Simulation summary

amorphous SiO2 film surface with an areal OH density of 4.1/nm², reaction O-H* + HfCp2Me2 → O-Hf(C5H5)2Me* + CH4 (HfCp2Me2 = bis(cyclopentadienyl)dimethylhafnium) at a full inhibitor layer of butylphosphonic acid (bound by BuPO3H2 + OH* → PC4H10O3* + H2O; 3.4 per nm²), less one molecule per cell,, 1.45 nm² periodic slab, gas held at 10 Pa by transition-state theory on r2SCAN+rVV10 (remark: not checked against measurements; a higher saddle may lie on the way; a spectator ligand has slipped on or left its metal; one patch of a glass that a learned potential made; the slab has a lower form; with estimated vibrations) -> log₁₀ of the net reaction rate per surface site (s⁻¹) at 150 °C, side reactions ignored -4.6, log₁₀ of the net reaction rate per surface site (s⁻¹) at 250 °C, side reactions ignored -4.4, log₁₀ of the net reaction rate per surface site (s⁻¹) at 350 °C, side reactions ignored -4.3